Simulation summary

We ran HSE06 on Sr2TaN3 (space group C2/c) and found that its calculated smallest direct band-gap energy Eg,dir is 3.56 eV, its calculated band-gap energy (incl. SOC) is 3.51 eV and its calculated spin-orbit-corrected direct band-gap energy is 3.55 eV.

When La2Pd2Sn (space group Immm) is calculated with r2SCAN, the unscreened free-electron (Drude) plasma energy is 2.48 eV, the smallest principal Drude plasma energy ħω_p is 2.18 eV, the lowest plasmon frequency is 11.64 eV, the solar absorptivity of the opaque material is 48 %, the luminous transmittance of a 10 nm thick film is 28 % and the hyperbolic bandwidth is 0.00 eV.